DFT results

film of WS<sub>2</sub>(0001) on Sr<sub>3</sub>P<sub>2</sub>O<sub>8</sub>(0001) by r2SCAN+rVV10 -> work of separation 0.374 J/m², shortest distance across 3.33 Å, interface dipole 0.449 eV
BaTe(100)/Bi<sub>2</sub>SiO<sub>5</sub>(100) interface by r2SCAN+rVV10 with HSE06 band edges -> valence offset (film less substrate) 2.45 eV, conduction offset (film less substrate) 0.753 eV
a-HfO<sub>2</sub>–Hf<sub>3</sub>Nb interface by r2SCAN meta-GGA (remark: a learned potential made the glass) -> work function of the parted electrode 3.59 eV, unrelaxed work of separation 3.82 J/m²
La2NiGaSi2 (Imm2), compare: mixture by DFT (PBEsol) -> volume in PBEsol 20.81 Å³ per atom, formation energy in PBEsol -0.762 eV per atom
film of CaHBr(001) on ZnAl<sub>2</sub>O<sub>4</sub>(100) by r2SCAN+rVV10 -> shortest distance across 2.25 Å, interface dipole -0.657 eV
film of LaFeO<sub>3</sub>(100) on LaScO<sub>3</sub>(100) by r2SCAN+rVV10 -> work of separation 2.78 J/m², shortest distance across 2.01 Å, interface dipole 0.236 eV
F-43m BeSe(111)B on P21/m V2O5(001), fit 2 by r2SCAN+rVV10 -> work of separation 0.891 J/m², shortest distance across 1.55 Å, interface dipole -1.04 eV
1L-Bi<sub>2</sub>Se<sub>3</sub> supported on TiSe<sub>2</sub> by r2SCAN+rVV10 -> unrelaxed work of separation 0.249 J/m², spacing 3.33 Å, work function of the contact 5.52 eV, change of vacuum level on adding the sheet -0.101 eV
TbAs(100) contact on Ba<sub>3</sub>In<sub>2</sub>O<sub>6</sub>(001) by r2SCAN+rVV10 with HSE06 band edges (remark: this method failed a lab check: a barrier's change between two metals on one substrate; 4f levels left out) -> electron barrier -0.277 eV, hole barrier 2.39 eV
Ba<sub>2</sub>Zn<sub>3</sub>As<sub>2</sub>O<sub>2</sub> (I4/mmm) by r2SCAN meta-GGA -> density 6.27 g/cm³, energy above competing phases 6 meV/atom, cohesive energy 3.68 eV/atom
R-3m Ba2PCl(0001) on P63/mmc BaNiO3(10-10) by r2SCAN+rVV10 -> work of separation 0.288 J/m², shortest distance across 2.60 Å, interface dipole 1.32 eV
Ni with Sn in solid solution (450 K) by r2SCAN meta-GGA -> free energy of segregation to grain boundaries -0.736 eV, segregation energy at the deepest site -1.01 eV, volume added per dissolved atom 8.63 Å³
Im-3m Mo(100) on Im-3m Fe(100) by r2SCAN+rVV10 -> work of separation 4.08 J/m², shortest distance across 2.37 Å, contact potential 0.0235 eV
1L-MgPSe<sub>3</sub>/1L-MoSTe by r2SCAN+rVV10 with HSE06 band edges (remark: this method failed a lab check: barrier for holes) -> hole barrier from the lower sheet into the upper 1.87 eV
1L-YOBr/1L-BiClTe by r2SCAN+rVV10 -> binding energy 10.3 meV/Å², spacing 3.68 Å, interface dipole -0.0716 eV
film of TbMg(100) on ZrSi(010), fit 2 by r2SCAN+rVV10 -> work of separation 2.50 J/m², shortest distance across 2.82 Å, contact potential -1.64 eV